First-principles data

formula	case	functional	closest bonding distance of adsorbate C to surface Ge [Å]	closest bonding distance of adsorbate O to surface Ge [Å]	maximum adsorption-induced C–O bond length change [Å]	maximum adsorption-induced C–F bond length change [Å]	largest-magnitude change in C-C bond length on adsorption (signed) [Å]
CF3COOH adsorbed on bare Ge(100), with buckled dimers (p(2×2))	coverage 0.78 per nm², intact	r2SCAN+rVV10	2.07	1.89	0.185	0.023	-0.019